Crystal & Symmetry & Case & Functional & Remark & Result & measured \\
\hline
LaSeSn & P4/nmm, tetragonal & (100) facet, slab thickness = 16.7 Å & BEEF-vdW & doubtful & density of electronic states g(E) within roughly 0.2 eV on either side of the Fermi level 0.459 states/eV per atom & - \\
ZnSe (zinc selenide) & R3m, rhombohedral & - & PET-MAD-S 1.6 (machine-learned potential) & - & formation enthalpy -0.87 eV/atom & ZnSe (F-43m): formation enthalpy = -163 kJ/mol (298 K) \\
AuBaGeIn2 & I4mm, tetragonal & (100) facet, slab thickness = 7.0 Å & DFT-r2SCAN & - & work function Φ 3.65 eV & - \\
Rb2TeBr6 (rubidium hexabromotellurate) & I4/m, tetragonal & (101) facet, slab thickness = 12.4 Å & DFT-HSE06 & - & average distance from each atom to its closest neighbor 2.893 Å; z_max − z_min of the slab's atomic positions 9.482 Å; smallest interatomic separation 2.682 Å & - \\
C5Ta2Ti3 & R-3m, rhombohedral & C-site N (N_C) (next to 6 Ti), sublattice concentration 1/20 & BEEF-vdW & - & substitution energy E_sub -1.70 eV & - \\
La6ZnBi2 & P-62m & (10-10) surface, 22.4 Å film & DFT (LDA) & - & density of electronic states g(E) within roughly 0.2 eV on either side of the Fermi level 1.554 states/eV per atom & - \\
3R-LiTiS2 & R-3m & Br substituting for S, 3.12% Br & DFT-PBEsol & - & density of electronic states g(E) within roughly 0.4 eV on either side of the Fermi level 0.494 states/eV per atom & - \\
CaO6PbSn2 & Amm2, orthorhombic & neutral native O interstitial (O_i), 30-atom supercell, referenced to the pure elements & mBEEF & doubtful: it includes the strain energy of another functional's geometry & energy of formation 0.55 eV & - \\
CaI6Mn2 & P-31m, trigonal & I-site S (S_I), sublattice concentration 1/18 & vdW-DF-C09 & - & total magnetic moment per cell 29 Bohr magnetons; max. atomic spin moment ms 4.457 Bohr magnetons & - \\
Ta2Ir2Au & P4/mbm & - & r2SCAN+SOC & - & formation enthalpy -0.47 eV/atom & - \\
Nb3C2 & R-3c & (0001) surface, 10.0 Å film & DFT-r2SCAN & - & average distance from each atom to its closest neighbor 2.114 Å; z_max − z_min of the slab's atomic positions 9.224 Å; smallest interatomic separation 2.036 Å & - \\
Al2CuTi3 & P2/m, monoclinic & (001) facet, slab thickness = 6.8 Å & DFT-PBEsol & - & γ_surf 1.94 J/m^2 & - \\